{"compound": "ZrSSe(Se-Zr-S)/SnS2 in AbC AbC stacking, ZrSSe on top and its atoms listed from the bottom", "system": "anion positions in capital letters, lowest plane first, strained to remove the lattice mismatch", "method": "DFT-LDA", "remark": "not checked against measurements", "distance from the top atomic plane of the lower layer to the bottom atomic plane of the upper layer [Å]": 2.736, "potential step ΔV (upper minus lower vacuum) [mV]": 104.7, "rigid-layer shear (C) mode frequency [1/cm]": 24.1, "layer-breathing phonon frequency with the layers treated as rigid [1/cm]": 38.6}